DFT results

compound  system  theory  remark  result
thermal ALD of TiAl on Al-terminated γ-TiAl(110) from Ti(CH3CH(CH3)O)4, then AlH(CH3)2  doses: 10 Pa for 2 s then 100 Pa for 10 s, with 5 s purges  a mean-field microkinetic model on RPBE//rev-vdW-DF2 (worse than guessing on published processes)  this model missed its lab check; the model has no sink for the precursor's carbon, so any that stays limits growth; saturation is unsure, as dense layers rebuild the surface; no growth of TiAl, with solid TiC favoured; that may be false, as this functional puts deposition too far uphill; not yet steady  net Al gain per ALD cycle at a substrate temperature of 200 °C 0.00 atoms/nm²; net Ti gain per ALD cycle at a substrate temperature of 200 °C 0.00 atoms/nm²
thermal-mode ALD of RuAl, step 1 RuH₂(PF₃)₄, step 2 Al(CH₃)₃, on the Al-terminated RuAl(100) growth surface  doses: 10 Pa for 2 s then 100 Pa for 10 s, with 5 s purges  a mean-field microkinetic model on rev-vdW-DF2 (worse than guessing on published processes)  this model missed its lab check; growth from the precursor alone may be false; no growth of RuAl, with solid C favoured; that may be false, as this functional puts deposition too far uphill  net Al gain per ALD cycle at a substrate temperature of 100 °C 0.00 atoms/nm²; net Ru gain per ALD cycle at a substrate temperature of 100 °C 0.00 atoms/nm²
thermal-mode ALD of Al₃Ti, step 1 Ti(CH₃)Cl₃, step 2 Al(C₂H₅)₃, on the Al-terminated Al₃Ti(110) growth surface  doses: 10 Pa for 2 s then 100 Pa for 10 s, with 5 s purges  a mean-field microkinetic model on r²SCAN+rVV10//rev-vdW-DF2 (worse than guessing on published processes)  this model missed its lab check; the model has no sink for the precursor's carbon, so any that stays limits growth; saturation is unsure, as dense layers rebuild the surface; no growth of Al3Ti, with solid TiC favoured; that may be false, as this functional puts deposition too far uphill; not yet steady; the outcome rests on a by-product's vapour pressure, which is very unsure  net Al gain per ALD cycle at a substrate temperature of 200 °C 0.022 atoms/nm²; net Ti gain per ALD cycle at a substrate temperature of 200 °C 0.059 atoms/nm²
thermal ALD of CuAl2 on Al-terminated θ-CuAl2(001) from [CuCl]3, then Al(N(CH3)2)3, then H2  doses: 10 Pa for 2 s then 100 Pa for 10 s then 100 Pa for 10 s, with 5 s purges  a mean-field microkinetic model on RPBE//rev-vdW-DF2 (worse than guessing on published processes)  this model missed its lab check; growth from the precursor alone may be false; saturation is unsure, as dense layers rebuild the surface; self-limited growth, off the film's composition; the amount may depend on the film's assumed reach  net Al gain per ALD cycle at a substrate temperature of 100 °C 2.6 atoms/nm²; net Cu gain per ALD cycle at a substrate temperature of 100 °C 15 atoms/nm²
thermal ALD recipe for RhAl with Rh(CH₂CHCH₂)(CO)₂ first, Al(N(CH₃)₂)3 second and H₂ third on (110)-oriented, Al/Rh-terminated RhAl  doses: 10 Pa for 2 s then 100 Pa for 10 s then 100 Pa for 10 s, with 5 s purges  a mean-field microkinetic model on rev-vdW-DF2 (worse than guessing on published processes)  this model missed its lab check; the model has no sink for the precursor's carbon, so any that stays limits growth; self-limited growth, with solid AlN favoured  net Al gain per ALD cycle at a substrate temperature of 200 °C 4.8 atoms/nm²; net Rh gain per ALD cycle at a substrate temperature of 200 °C 4.8 atoms/nm²
thermal ALD of Al3Ta on Al-terminated Al3Ta(110) from Ta(N(CH3)2)5, then Al(CH3CH(CH2)CH3)3  doses: 10 Pa for 2 s then 100 Pa for 10 s, with 5 s purges  a mean-field microkinetic model on optB88-vdW//rev-vdW-DF2 (worse than guessing on published processes)  this model missed its lab check; the model has no sink for the precursor's carbon, so any that stays limits growth; saturation is unsure, as dense layers rebuild the surface; the cycles deposit an excess of the co-reactant's metal, with solid AlN favoured; the co-reactant alone keeps depositing its own metal  net Al gain per ALD cycle at a substrate temperature of 100 °C 29 atoms/nm²; net Ta gain per ALD cycle at a substrate temperature of 100 °C 0.061 atoms/nm²; net Al gain per ALD cycle at a substrate temperature of 200 °C 15000 atoms/nm²; net Ta gain per ALD cycle at a substrate temperature of 200 °C 0.13 atoms/nm²
thermal AB-cycle ALD of IrAl (A = Ir(CH₂CHCH₂)(CO)₃, B = Al(CH₃)₃) on Al/Ir-terminated IrAl(110)  doses: 10 Pa for 2 s then 100 Pa for 10 s, with 5 s purges  a mean-field microkinetic model on rev-vdW-DF2 (worse than guessing on published processes)  this model missed its lab check; growth from the precursor alone may be false; the model has no sink for the precursor's carbon, so any that stays limits growth; no growth of IrAl, with solid C favoured; that may be false, as this functional puts deposition too far uphill; not yet steady  net Al gain per ALD cycle at a substrate temperature of 100 °C 0.00 atoms/nm²; net Ir gain per ALD cycle at a substrate temperature of 100 °C 0.026 atoms/nm²
CoAl thermal ALD on Al/Co-terminated CoAl(110) using sequential pulses of Co(acac)2, AlI₃ and H₂  doses: 10 Pa for 2 s then 100 Pa for 10 s then 100 Pa for 10 s, with 5 s purges, acac: acetylacetonate  a mean-field microkinetic model on r²SCAN+rVV10//rev-vdW-DF2 (worse than guessing on published processes)  this model missed its lab check; the model has no sink for the precursor's carbon, so any that stays limits growth; the precursor may be bound too weakly, as this method favours another spin; the slab's lower magnetic state isn't used; no growth of CoAl, with solid Al2O3 favoured; that may be false, as this functional puts deposition too far uphill; not yet steady  net Al gain per ALD cycle at a substrate temperature of 400 °C 0.017 atoms/nm²; net Co gain per ALD cycle at a substrate temperature of 400 °C 0.017 atoms/nm²